Simulation summary

| Formula | Space group | Functional | Volume per atom [Å³ per atom] |
|---|---|---|---|
| Mg2Ru5GeB2 | P4/mbm | DFT-r2SCAN | 12.7 |
| La2PdAg | Amm2, #38 | DFT-r2SCAN | 27.2 |